Within DFT (r2SCAN), Nb₂SnC MAX phase is found to have an energy of formation of -0.49 eV/atom. Tl-2212 (Tl₂Ba₂CaCu₂O₈) was studied in DFT (r2SCAN), where its energy of formation equals -1.68 eV/atom. Hf₄Mn₂In₅ in P2/m, #10 was studied in DFT (r2SCAN), where its energy of formation equals -0.21 eV/atom. Within r²SCAN+U, TmMn₂O₆ in P3̄1m, #162 is found to have an energy of formation of -2.34 eV/atom. ordered HgSe₀.₅S₀.₅ in P4̄m2, #115 was studied in r²SCAN+rVV10, where its energy of formation equals -0.21 eV/atom. Ca₈NiCoNb₈O₂₄ in P1̄, #2 (NSP calculation) was studied in DFT (r2SCAN), where its energy of formation equals -2.77 eV/atom. Within DFT (r2SCAN), Ba₄Dy₂Cu₆NiO₁₅ in Cmmm, #65 is found to have an energy of formation of -2.00 eV/atom. Within DFT (r2SCAN), LuU₂O₂Se₃ in I4/mmm, #139 is found to have an energy of formation of -2.61 eV/atom.